Computed values

rVV10 predicts that C₂H₁₂Ga₂N₂ (space group No. 14) (under +1.5% shear between [001] and [010]) has an energy difference ΔE with respect to the unstrained lattice of 0.073 meV atom⁻¹ and a tangential stress of 0.119 GPa.
PET-OMat-S (machine-learned potential) gives CaPdPO6 (space group P312) (-3.6% biaxial strain in the (0001) plane, other dimensions held) an energy difference ΔE with respect to the unstrained lattice of 39.12 meV atom⁻¹ and a mean in-plane normal stress in the tension-positive convention of -16.11 GPa.